{"compound": "amorphous-phase InGaZnO4", "system": "In atom (neighbours O at 2.15, 2.15, 2.28, 2.28 and 2.43 Å; nearest metal Zn at 2.98 Å; 1.89 Å from the defect) with the most spin in its sphere at an O vacancy (charge +1; the missing O was bonded to 1 In, 1 Ga and 1 Zn; nearest metals In at 1.9 Å, Zn at 2.1 Å, Ga at 2.3 Å, In at 3.0 Å and In at 3.4 Å)", "method": "HSE06 on r2SCAN geometries", "remark": "a learned potential made the glass; it may ionize in a larger cell; this form is never the stable one in HSE06", "net s spin on the atom (in its PAW sphere) [electrons]": 0.133, "net p spin on the atom (in its PAW sphere) [electrons]": 0.045, "net d spin on the atom (in its PAW sphere) [electrons]": 0.004}